The (010) facet of Ge3SSeTe [Cm] (7.9 Å film) was studied in r2SCAN+rVV10, where its ionization potential equals 4.97 eV.